Calculated properties

With isotropic Eliashberg theory in PBEsol, we obtain for Li2RhH3 (Immm) an isotropic Eliashberg Tc of 0.1 K. Calculations on Li4Sr3Sb4 (Immm) with isotropic Eliashberg theory in PBEsol yield an isotropic Eliashberg Tc of 0.0 K. With isotropic Eliashberg theory in PBEsol, we obtain for CaCd2 (#194) an isotropic Eliashberg Tc of 0.0 K. Calculations on Li3Au (#225) with isotropic Eliashberg theory in PBEsol yield an isotropic Eliashberg Tc of 1.2 K.